{"formula": "zinc blende AlN with Ca on 33.3% of the cation sites and V on 16.7% of the cation sites", "case": "stress-free, one quasi-random Al24Ca16V8N48 cell", "xc": "r2SCAN+rVV10", "volume per cation site [Å³]": 25.20}
{"formula": "polar orthorhombic (Pca21) ZrO2 with Sn on 6.25% of the cation sites and uncompensated vacancies on 3.12% of the O sites", "case": "stress-free, one quasi-random Zr30Sn2O62 cell, uniform polarization reversal with oxygen crossing the cation planes, through Pbcm", "xc": "r2SCAN+rVV10", "volume per cation site (at the transition state) [Å³]": 33.18, "theoretical band gap (at the transition state) [eV]": 3.0}
{"formula": "rock salt AlN with Ca on 25% of the cation sites and Ti on 25% of the cation sites", "case": "stress-free, one quasi-random Al24Ca12Ti12N48 cell", "xc": "r2SCAN+rVV10", "volume per cation site [Å³]": 20.35}
{"formula": "charge-compensated La-doped tetragonal Hf0.5Zr0.5O2 (P42/nmc) with La on 6.25% of cation sites and vacancies on 1.56% of O sites", "case": "on a (111) polar-phase template at 0% epitaxial strain, in its own energetically favored orientation, one Hf15Zr15La2O63 quasirandom configuration", "xc": "r2SCAN+rVV10", "remark": "the tetragonal cell is distorted, and is tetragonal only on average", "volume per cation site [Å³]": 34.13, "mean in-plane stress (positive if tensile) [GPa]": 1.1}
{"formula": "La-doped wurtzite GaN with La on 25% of cation sites", "case": "stress-free, one Ga36La12N48 SQS, most favourable unconstrained ferroelectric reversal path identified in a cell of 48 f.u.", "xc": "r2SCAN+rVV10", "volume per cation site (at the transition state) [Å³]": 27.21, "c/a ratio (at the transition state)": 1.614, "theoretical band gap (at the transition state) [eV]": 1.5}
{"formula": "Hf0.5Zr0.5O2 in the polar orthorhombic Pca2_1 phase", "case": "(111) thin film, in-plane biaxial strain -2%, one Hf16Zr16O64 quasirandom supercell, homogeneous ferroelectric switching with the path passing through the tetragonal polymorph", "xc": "r2SCAN+rVV10", "volume per cation site (at the transition state) [Å³]": 33.22, "theoretical band gap (at the transition state) [eV]": 4.9}
{"formula": "antipolar orthorhombic (Pbca) ZrO2 with Si on 12.5% of the cation sites, with the dopants filling adjacent cation planes in turn, normal to the polar phase's a axis", "case": "stress-free, Zr28Si4O64 cell", "xc": "r2SCAN+rVV10", "volume per cation site [Å³]": 32.88}
{"formula": "manganese-doped HfO2 in the polar Pca2_1 phase, Mn on 3.12% of cation sites with compensating V_O on 1.56% of O sites", "case": "no applied stress, one quasirandom Hf31MnO63 supercell, single-domain homogeneous reversal, Pbcm-mediated, O crossing from one side of the cation planes to the other", "xc": "r2SCAN+rVV10", "volume per cation site (at the transition state) [Å³]": 32.40, "theoretical band gap (at the transition state) [eV]": 2.2}
{"formula": "cadmium-doped Hf0.5Zr0.5O2 in the polar Pca2_1 phase, Cd on 6.25% of cation sites with compensating V_O on 3.12% of O sites", "case": "σ = 0, Hf15Zr15Cd2O62 SQS (one configuration), homogeneous P reversal through P4_2/nmc", "xc": "r2SCAN+rVV10", "volume per cation site (at the transition state) [Å³]": 33.75, "theoretical band gap (at the transition state) [eV]": 3.9}
{"formula": "tetragonal (P42/nmc) HfO2 with Al on 12.5% of the cation sites and compensating vacancies on 3.12% of the O sites, with the dopants clustered on neighbouring sites", "case": "Hf28Al4O62 cell at its equilibrium lattice parameters", "xc": "r2SCAN+rVV10", "remark": "the tetragonal cell is distorted, and is tetragonal only on average", "volume per cation site [Å³]": 32.78}
{"formula": "(Mg, Hf)-codoped GaN in the rocksalt structure (16.7% and 16.7% of cation sites, respectively)", "case": "stress-free, Ga32Mg8Hf8N48 SQS supercell, one configuration", "xc": "r2SCAN+rVV10", "volume per cation site [Å³]": 19.90}
{"formula": "scandium-doped HfO2 in the polar Pca2_1 phase, Sc on 12.5% of cation sites with compensating V_O on 3.12% of O sites", "case": "(001) film, in-plane biaxial strain +2%, a single quasi-random Hf28Sc4O62 configuration", "xc": "r2SCAN+rVV10", "volume per cation site [Å³]": 34.02, "mean polar displacement of the anions from their fluorite sites [Å]": 0.230, "mean in-plane stress (positive if tensile) [GPa]": 8.3}